DFT results

- AlGa2NP2 [P3m1, #156], under biaxial strain of +3% in the (0001) plane: DFT-r2SCAN volume 17.9 Å³ per atom
- SnZnZrMg [Pmmm, #47]: SOGGA volume 19.0 Å³ per atom
- Ti4Fe [I4/m], at 6 GPa: DFT-HSE06 volume 14.7 Å³ per atom
- Cd3BeTe4 [I-42m, #121]: DFT-PBEsol volume 30.6 Å³ per atom
- Cs3RbS2 [P-4m2], at 0.5 GPa: PET-OMat-S (machine-learned potential) volume 43.5 Å³ per atom
- Mn6Bi3Se2S [C2/m]: DFT-r2SCAN (remark: not the ground state) volume 21.8 Å³ per atom
- Mo4Ta [I4/m, #87], under biaxial strain of +1.2% in the (001) plane: DFT-HSE06 volume 16.1 Å³ per atom
- SiGe [Pnnm]: DFT-PBEsol volume 21.2 Å³ per atom
- RhMnCaP2 [I-4m2, #119], +0.5% axial strain in the [100] direction: DFT-r2SCAN volume 15.5 Å³ per atom
- full-Heusler VGaFe2: DFT (LDA) volume 11.0 Å³ per atom
- In2GaB2N5 [Cm, #8]: DFT-r2SCAN volume 10.2 Å³ per atom
- GaCl [C2/m]: r2SCAN+D3(BJ) volume 27.0 Å³ per atom
- AgNiBa2N [P4/mmm, #123]: SevenNet-0 (machine-learned potential) volume 25.3 Å³ per atom
- Co2TaMg [P4/mmm, #123]: DFT-r2SCAN volume 14.3 Å³ per atom
- ordered Hf0.5Zr0.5W2 [F-43m, #216]: DFT-PBEsol volume 18.0 Å³ per atom
- Mo3TaN4 [P-3m1, #164]: DFT-r2SCAN volume 10.2 Å³ per atom